* ScTi2Al3 (Cmmm): GGA-PBEsol average vacancy-set energy 1.65 eV
* 1T-VS2: r2SCAN+D4 (remark: the magnetic order is undecided) magnetic moment 0.33 μB per atom
* Ca3Ni2GeSi3O15 (P-1): r²SCAN magnetic moment 0.00 μB per atom
* Pr7SBr12 (R-3, rhombohedral): r2SCAN+rVV10 volume 32.2 A^3/atom
* MgFe5V6O24 (P1, triclinic): r2SCAN+U energy relative to competing phases 30 meV per atom
* Ga2GeSiSe2 (R3m): r2SCAN+rVV10 density 4.67 g/cm^3, energy relative to competing phases 7 meV per atom, E_coh per atom 3.84 eV/atom
* Cs3TaO4 (Pnma): r²SCAN magnetic moment 0.00 μB per atom
* YRhIn (P-62m, hexagonal): r²SCAN heat of formation -0.83 eV/atom